Calculated properties

a free-standing (100) film of 8 cation layers cut from tetragonal (P42/nmc) HfO2 (indexed on a 3.6 × 3.6 × 5.2 Å cell, at -1.5% biaxial strain, bare) was studied in PBEsol on r2SCAN+rVV10 geometries (remark: not checked against measurements), where its E_rel of the parent bulk at equal strain (ref. unstrained bulk m-phase, P21/c) equals 148.8 meV per cation.

The reaction B2H6(g) → BH3* + BH3* (dissociative adsorption; the two halves go to opposite ends of two neighbouring dimers) at whichever two nearby dimer atoms give the lowest path (bare Si and bare Si) on clean Si(001)-2×1 (2.36 nm² cell) was studied in HSE06-D3(BJ)//r2SCAN+rVV10 (remark: r2SCAN+rVV10 missed its lab check on barriers), where its activation energy from an intermediate equals 0.84 eV, its ΔE‡ measured from the infinitely separated reactants equals -0.09 eV and its activation energy of the reverse reaction equals 1.04 eV.

a pair of neutral Fe and Lu atoms in vacuum (different orbitals for different spins, lowest state found) was studied in scalar-relativistic r2SCAN, where its ⟨S²⟩(R = 0.7 Å) equals 0.75, its ⟨S²⟩(R = 0.8 Å) equals 0.75, its ⟨S²⟩(R = 0.9 Å) equals 0.75, its ⟨S²⟩(R = 1 Å) equals 0.76, its ⟨S²⟩(R = 1.1 Å) equals 0.76 and its ⟨S²⟩(R = 1.2 Å) equals 0.76.

the first intermediate in Si–O bond rupture by aqueous HF2⁻ attack on a SiF3–OSi(OH)F2 cluster representing SiO2 (3 further explicit waters, etchant at 1 mol/L, associative path; at this point: adduct) was studied in B3LYP-D4/C-PCM, where its Si(central)–O(leaving) bond length equals 1.659 Å.

Within rev-vdW-DF2//r2SCAN+rVV10, the reaction C4H9S* → C4H8 + S* + H* at a full inhibitor layer of butanethiol (bound by BuSH + OH* → C4H9S* + H2O; 3.0 per nm²) on hydroxylated monoclinic ZrO2(-111) facet bearing 4.5 bridging OH groups per square nanometer (in-plane cell area 1.33 nm²) (remark: r2SCAN+rVV10 missed its lab check on layers' densities and losses) is found to have an energy barrier of 2.26 eV, a reaction energy before product desorption of 1.78 eV, a reaction energy to the separated products of 2.26 eV and a byproduct desorption energy, E_des of 0.48 eV.

Within transition-state theory on ωB97M-V//PBE0-D3(BJ) with Lindemann falloff, the gas-phase reaction AlH2(Me-amd) → AlH + HMe-amd (HMe-amd: N,N'-dimethylacetamidine, Me-amd: N,N'-dimethylacetamidinate) (remark: this method missed its lab check on main-group rates; the saddle lies below the separated products; a bond opens before this saddle, over an unknown barrier) is found to have a common logarithm of an upper bound to k in s⁻¹ at 300 °C, N2 bath gas at 100 Pa of -11.5.

Within r2SCAN+rVV10, wurtzite Al0.75Sc0.25N with Hf on 2.08% of the cation sites and C on 2.08% of the anion sites (zero stress, one Al35Sc12HfCN47 special quasirandom structure (SQS)) is found to have a mean Z* of Al normal to the c axis of 2.62 e, a Z*_33(Al), mean, with axis 3 along c of 2.76 e, a mean Z* of Sc normal to the c axis of 3.01 e, a Z*_33(Sc), mean, with axis 3 along c of 3.29 e, a mean Z* of Hf normal to the c axis of 3.02 e and a Z*_33(Hf), mean, with axis 3 along c of 3.55 e.

a pair of neutral Br and Bi atoms in vacuum (lowest-energy state found, with respect to the isolated atoms) was studied in scalar-relativistic ωB97M-V (remark: not checked against measurements; lacks spin-orbit coupling, which matters here), where its pair potential V(r) at r = 1.8 Å equals 8.146 eV, its pair potential V(r) at r = 2 Å equals 1.581 eV, its pair potential V(r) at r = 2.2 Å equals -1.336 eV and its pair potential V(r) at r = 2.4 Å equals -2.435 eV.

the dissociation of adsorbed CH3NH into adsorbed CH3N and H on Rh(111) was studied in r2SCAN+rVV10//rev-vdW-DF2 (remark: not checked against measurements; the slab's lower magnetic state isn't used), where its reaction energy for separately adsorbed reactants and products equals -0.56 eV.

Within DFT-r2SCAN, the Σ73 (11 -3 4)[11-2] symmetric tilt grain boundary in bcc W is found to have a radius of the largest sphere that contains no nucleus of 2.25 Å.

Within PBE0-D3(BJ)//ωB97X-D3(BJ), the gas-phase ion-pair formation e⁻ + MoCp2H2 → MoCp2H⁺ + H⁻ + e⁻ (remark: not checked against measurements) is found to have a thermochemical threshold at 0 K of 8.11 eV.

Within DFT-r2SCAN, the 12 O atoms (those within 4 Å of the defect) at interstitial H (charge -1; as H on metal; nearest metals Zn at 1.6 Å, Ga at 1.8 Å, Ga at 2.7 Å, In at 3.1 Å and Ga at 3.3 Å) in InGaZnO4 in the amorphous phase (remark: not checked against measurements; a learned potential made the glass; usually not the lowest form at this charge; without the cell's charged background, about 0.2 eV higher per unit of positive charge) is found to have an average initial-state O 1s BE shift vs. the same atoms in the defect-free cell of -0.22 eV.